With DFT-PBEsol, we obtain for HgMgSeTe3Zn2 [Cm] a volume of 29.2 A^3/atom. Calculations on AgAlHg2S4 [I-42m] with PET-OMat-S (machine-learned potential) yield a volume of 24.2 A^3/atom. With DFT-r2SCAN, we obtain for Ru5Sc4Zr [P4/mmm] a volume of 16.5 A^3/atom. Calculations on Mn2TiSe4 [P-1] with PET-OMat-S (machine-learned potential) yield a volume of 20.0 A^3/atom. Calculations on MoW [Amm2] with DFT-r2SCAN yield a volume of 15.8 A^3/atom. With DFT-r2SCAN, we obtain for Hg3Se2Te [Pm] a volume of 31.6 A^3/atom. Calculations on Zr2N2O [I4/mmm] with DFT-HSE06 yield a volume of 17.6 A^3/atom. With GFN1-xTB (tight binding), we obtain for NbSe4W [Pmma] a volume of 18.3 A^3/atom. With DFT-r2SCAN, we obtain for AsLa5P4 [Immm] a volume of 28.3 A^3/atom. Calculations on NO2Zr6 [Pnnm] with DFT-PBEsol yield a volume of 15.6 A^3/atom. With MACE-MPA-0 (machine-learned potential), we obtain for Ag2LaSn [P63/mmc] a volume of 24.3 A^3/atom. Calculations on LiH4AsCO3 [P21/c] with r2SCAN+D3(BJ) yield a volume of 10.3 A^3/atom.